First-principles data

Compound, Functional, Remark, Result
gas-phase reaction Ti(NH2)2(NMe2)2 → Ti(NH2)(NMe2)2 + NH2, ωB97M(2)//PBE0-D3(BJ), not checked against measurements, bond-breaking enthalpy at 298 K 376.4 kJ/mol
gas-phase reaction Cr(C6H6)(CO)3 → Cr(C6H6)(CO)2 + CO, ωB97M(2)//PBE0-D3(BJ), this method missed its lab check; a ground state's spin is unsure, bond-breaking enthalpy at 298 K 257.4 kJ/mol
gas-phase reaction SnCl4(PH3) → SnCl4 + PH3, CCSD(T)//PBE0-D3(BJ), not checked against measurements, bond-breaking enthalpy at 298 K 4.2 kJ/mol
gas-phase reaction RhCp(CO)(SMe2) → RhCp(CO) + Me2S, ωB97M-V//PBE0-D3(BJ), not checked against measurements; a ground state's spin is unsure, bond-breaking enthalpy at 298 K 163.9 kJ/mol; ΔG_rxn at 298 K and 1 bar 110 kJ/mol; ΔG_rxn at 500 K and 1 bar 73 kJ/mol; ΔG_rxn at 700 K and 1 bar 35 kJ/mol
the gas-phase reaction GeH3(NMe2) → GeH2(NMe2) + H, PBE0-D3(BJ), -, bond-breaking enthalpy at 298 K 315.6 kJ/mol; molar reaction entropy Δ_rS_m at 298 K and 1 bar 117 J/(mol K)
gas-phase reaction MoCl2(OH)3 → MoCl2(OH)2 + OH, CCSD(T)//PBE0-D3(BJ), not checked against measurements, bond-breaking enthalpy at 298 K 293.9 kJ/mol
gas-phase reaction BiEt3 → BiEt2 + Et, CCSD(T)//PBE0-D3(BJ), not checked against measurements, bond-breaking enthalpy at 298 K 203.3 kJ/mol
gas-phase reaction MnBr(CO)5 → Mn(CO)5 + Br, ωB97M-V//PBE0-D3(BJ), -, bond-breaking enthalpy at 298 K 273.1 kJ/mol; ΔG_rxn at 298 K and 1 bar 231 kJ/mol; ΔG_rxn at 500 K and 1 bar 202 kJ/mol; ΔG_rxn at 700 K and 1 bar 173 kJ/mol